Q: What does HSE06 ΔSCF on r2SCAN+rVV10 geometries give for a Br atom (bonded to Hf of the surface; accepting an H bond from O) of reacted SiBr4 (split into Br3Si (on O) and Br (on Hf)) on amorphous HfO2 with 6.7 OH per nm² (coverage 0.84 per nm²) (remark: its lab check passed, but had no case like this; one small patch, and a learned potential made the glass; other products may be lower)?
A: The Br 3d5/2 binding energy (referenced to the vacuum level of the adsorbate-free surface, calibrated to one measured line) is 72.79 eV.

Task: estimate the PBEsol result for the band of the bend of CH bonded to two C and Hf (the 7th highest in wavenumber of 7 such; 2 modes per cell) at the reacting site after the step O-H* + Hf(MeCp)2Me(OMe) → O-Hf(MeCp)Me(OMe)* + MeCpH on SiO2(101) (α-cristobalite, 4.9 single silanols/nm²) (in-plane cell area of 1.6 nm²) (remark: such values missed their lab check in r2SCAN+rVV10; the product may have lower forms).
Answer: ω_harm (intensity-weighted mean) 796 cm-1

Task: estimate the RPBE//r2SCAN+rVV10 result for the ligand transfer O* + CF4 → O-CF3* + F*, which hands F to a top Al atom (originally bonded to 3 O) on bare amorphous Al2O3 (1.11 nm² cell) (remark: not checked against measurements; one patch of a glass that a learned potential made).
Answer: barrier height measured from the adsorbed state 1.48 eV, apparent activation barrier relative to the separated reactants 1.58 eV, reverse activation energy 3.27 eV and max_(i<j) (Ej − Ei) along the reaction path 1.58 eV

Q: What does rev-vdW-DF2 on r2SCAN+rVV10 geometries give for the reaction Si-O + H2S → Si-SH + H-O of one molecule with one Si-O bond in a-Si2N2O (a single typical 1.61 Å bond between the attacked Si (bound to 1 O, 3 N) and the leaving O (bound to 2 Si, bond angle 163°)) (remark: not checked against measurements; a learned potential made the glass; other bonds change too)?
A: The initial-state energy (molecule next to the bond) referenced to the free gas and the bare glass is 0.83 eV.